First-principles data

formula  space group  system  method  remark  result
ScAl$_{3}$  Pm$\bar{3}$m  freestanding [111]-oriented nanowire, 0.78 nm in diameter,, 20 atoms per unit cell, composition Al$_{15}$Sc$_{5}$  r²SCAN  magnetic here, unlike the bulk, perhaps spuriously; another spin state competes  N(E$_{F}$) 0.380 states/(eV atom)
α-GaN  -  Co dopant on a Ga site (CoGa), charge -1, spin 3/2, about C3v symmetry, nucleus: Ga with 4 N at 1.95 to 1.97 Å, 5.17 Å from the atom with the most spin  PBEsol on HSE06 geometries  -  nuclear quadrupole coupling constant (NQCC) of gallium-69 5.47 MHz; N↑ − N↓ in the atom's Voronoi cell 0.001 electrons
a-In-Ga-Zn-O (In:Ga:Zn = 3:2:1) containing an F_i defect  -  site of a twofold-coordinated fluoride anion at charge -1, F–In distances of 2.15 and 2.27 Å, Fermi energy at the conduction band edge, with respect to ½F$_{2}$  HSE06 (relaxed in HSE06)  a learned potential made the glass; not checked against measurements; one site in one model  defect formation energy, q = -1 -3.12 eV
Ni$_{12}$BaB$_{6}$  R$\bar{3}$m  after r2SCAN structural relaxation  r²SCAN  -  ρ₀λ product along a (constant mean free path approximation) 14.9 ×10⁻¹⁶ Ω m²; c-axis ρ₀λ figure of merit in the constant-mean-free-path approximation 18.0 ×10⁻¹⁶ Ω m²; constant-mean-free-path ρλ (harmonic mean over the three principal axes) 15.8 ×10⁻¹⁶ Ω m²
low-density a-InGaZnO$_{4}$ (ρ = 4.75 g/cm³)  -  Zn atom (bonded to 3 O at 1.82 to 2.02 Å), non-defective cell, melt-quench realization 8  r²SCAN with semicore states  such values missed their lab check; a learned potential made the glass  C_Q(⁶⁷Zn) 55.3 MHz
zinc-blende SiGe  F-43m  vacancy of Ge next to a vacancy of Si, an ordered alloy, in its lowest form at each charge  HSE  the spin is unsure; not checked against measurements  triple acceptor level (2-/3-) above E$_{v}$ 1.06 eV; pressure coefficient of ε(-2/-3) − E$_{V}$ -51 meV/GPa; d[E$_{C}$ − ε(-2/-3)]/dP 33 meV/GPa
C$_{2}$H$_{2}$(ads) → 2 CH(ads) on Rh(111) with 15.9 preadsorbed Si atoms per nm²  -  surface cell area 1.01 nm²  rev-vdW-DF2  -  r‡(C–C), breaking bond 2.04 Å; TS imaginary mode frequency with a frozen slab (absolute value) 485 cm^-1; total net Bader charge of the adsorbed species in the TS geometry -2.66 e; zero-point vibrational energy correction to the forward reaction barrier -0.07 eV
Ge  Fd-3m  Hf on Ge's site at the extrinsic stacking fault on (111), charge 0  HSE06 on r²SCAN geometries (VASP)  not checked against measurements  ΔE$_{seg}$ (site adjacent to the fault plane, nearest position, negative = segregation favored) -0.085 eV; ΔE$_{seg}$ (most favorable site near the fault, negative = segregation favored) -0.128 eV
β-Si3N4(0001) with 6.0 NH2 and 6.0 NH per nm²  -  band of the Si-N stretch of NH2 bonded to Si (mixed with the motion of the slab's own bonds; one mode per cell) at the reacting site before the step N-H* + SiH2I2 → N-SiH2I* + HI, 1.5 nm² cell  r²SCAN+rVV10  not checked against measurements  IR intensity per cell with the field normal to the surface 21 km/mol
H/Si(111) (1 ML, on-top sites)  -  ordered monolayer of the alkene C12H7F17 (Si-H* + R-CH=CH2 → Si-CH2CH2R*, R = 1H,1H,2H,2H-perfluorodecyl), packing density 3.13 molecules/nm², 2 per supercell  BEEF-vdW on rev-vdW-DF2 geometries  this kind of calculation missed its lab check; such changes were mostly too negative  coating-induced vacuum level shift without band bending 0.68 eV
substitutional Hf at the Nb site 4.1 Å below the Si-terminated NbSi$_{2}$(10$\bar{1}$2) surface  -  -  RPBE on rescaled rev-vdW-DF2 geometries  the same calculation in rev-vdW-DF2 missed its lab check on pure metals  E$_{f}$(Hf_Nb) with respect to solid Hf and Nb 0.33 eV
WC  P-6m2  free-standing 1.85 nm thick (0001) film, 13 atomic layers, both faces W-terminated  r²SCAN  this method missed its lab check on elements' work functions  WF 5.13 eV
the gas-phase dissociative electron attachment e⁻ + MoCl4(NCMe) → MoCl3(NCMe)⁻ + Cl  -  NCMe: acetonitrile  ωB97M-V//ωB97X-D3(BJ)  not checked against measurements  thermodynamic threshold energy at 0 K 1.05 eV
bare Cu(111) slab  -  Cl atom (bonded to 3 Cu of the surface) of reacted SiMe2Cl2 (split into C2H6ClSi (on Cu) and Cl (on Cu)), θ = 1.14 nm⁻²  PBEsol ΔSCF on r²SCAN+rVV10 geometries  its lab check passed, but had no case like this; other products may be lower  BE(Cl 2p3/2) relative to the Fermi edge with single-line experimental calibration 198.43 eV
AlLuSi  Cmcm  geometry optimized at the r²SCAN level, axis convention a < c < b  r²SCAN + spin-orbit coupling + Boltzmann transport with a constant mean free path  the same calculation in r2SCAN missed its lab check; the mean Hall coefficient's sign depends on the scattering that is assumed; so anisotropic that a polycrystal's value can lie far from the mean  low-field Hall coefficient R$_{0}$ for H ∥ a at T = 295 K -0.114 ×10⁻¹⁰ m³/C; ordinary Hall coefficient R$_{0}$ at 295 K in a weak field parallel to b (negative for electron-like carriers) -0.667 ×10⁻¹⁰ m³/C; initial slope dρ_H/dB of the ordinary Hall resistivity at 295 K for B ∥ c (negative if electron-like) 5.35 ×10⁻¹⁰ m³/C; ordinary R$_{H}$ at 295 K (low-field limit, directional average, negative if electron-like) 1.52 ×10⁻¹⁰ m³/C
4H-SiC  P63mc  F on C's site next to P on Si's site, 4H polytype, charge +1, spin 1/2, on the hexagonal site of Si and the quasi-cubic site of C, about C1 symmetry, nucleus: Si with 4 C at 1.88 to 1.91 Å, 3.09 Å from the atom with the most spin  DD-PBE0 on HSE06 geometries  -  N↑ − N↓ in the atom's Voronoi cell 0.012 electrons
tetragonal P42/nmc HfO$_{2}$ with Co substituting 3.12% of the cation sites and charge-compensating vacancies on 1.56% of the O sites  -  unstressed, disorder represented by a single Hf$_{31}$CoO$_{63}$ quasirandom cell  r²SCAN+rVV10  the cell is held, and may deform if free  effective polar vibrational mode frequency 145 cm^-1
amorphous Ta2O5 with 4.7 OH per nm²  -  HfCl4 adsorbed on a full inhibitor layer of trimethoxy(propyl)silane (bound by Si(nPr)(OMe)3 + H* → SiC5H13O2* + CH4O; 1.6 per nm²), 1.27 nm² cell  r²SCAN+rVV10  one patch of a glass that a learned potential made; the slab has a lower form  minimum interatomic distance between Cl of the adsorbed molecule and H of the substrate surface 2.05 Å; minimum interatomic distance between Hf of the adsorbed molecule and O of the substrate surface 2.08 Å; elevation of the precursor's Hf above the highest non-hydrogen atom of the undisturbed layer -2.0 Å; net Bader charge of the adsorbed molecule -0.09 e
L12 Rh$_{3}$Ta  Pm$\bar{3}$m  (111) surface orientation, in-plane transport direction orthogonal to [10$\bar{1}$], no grain boundaries, purely diffuse surface scattering  r²SCAN + a Boltzmann size-effect model  not checked against measurements; its bulk resistivity comes from a calculation that missed its lab check  thin-film resistivity at 295 K and 5 nm thickness 18.3 μΩ·cm; thin-film resistivity at 295 K and 10 nm thickness 13.6 μΩ·cm; thin-film resistivity at 295 K and 20 nm thickness 11.0 μΩ·cm
gas-phase silylation reaction Rh(CH$_{2}$CHCH$_{2}$)$_{3}$ + SiHCl$_{3}$ → Rh(CH$_{2}$CHCH$_{2}$)$_{2}$(SiCl$_{3}$) + CH$_{3}$CHCH$_{2}$  -  -  PW6B95-D3(BJ)//ωB97X-D3(BJ)  not checked against measurements  enthalpy change from reactants to products at 298 K -92.1 kJ/mol
gaseous Zr(OtBu)  -  name: (tert-butoxo)zirconium  ωB97M-V without VV10//ωB97X-D3(BJ)  not checked against measurements  electronic contribution to the mean static polarizability 25.5 Å3
quartz (SiO$_{2}$)  P3$_{2}$21  Na interstitial defect (Na$_{i}$), overall spin moment 1 μB when the defect charge is 0, 0 μB when it is -1, metastable arrangement when it is 0  HSE  one charge is never the lowest (negative U); such barriers missed their lab check, and real ones can be far lower  classical thermal barrier for electron capture from the 1D configuration-coordinate model, starting charge state 0 0.00 eV; E$_{b}$ (Marcus), electron capture, q = 0 0.00 eV; Marcus barrier for valence-band hole capture by the -1 charge state 0.78 eV
Si at the Σ5 (210)/[001] symmetric tilt GB in body-centred cubic W  -  areal solute density 1/0.90 nm⁻²  GGA-PBEsol  only its sign in r2SCAN was checked against measurements  Rice-Wang change in cleavage work per impurity atom (negative when embrittling), impurity left in place on cleavage -0.50 eV
adlayer of COD on Pt(111)  -  1.69 nm² cell, cod: 1,5-cyclooctadiene  rev-vdW-DF2  not checked against measurements; at best metastable in rev-vdW-DF2; a forced packing, past saturation  average adsorption energy per adsorbate at a coverage of 4.7 nm⁻² (negative if bound) 0.36 eV